Calculated properties

r2SCAN gives a neutral Mn vacancy (site 2 of 2) in Na2MnSiSe4 (P-4) (32-atom cell, from the pure elements) a formation energy of 3.06 eV.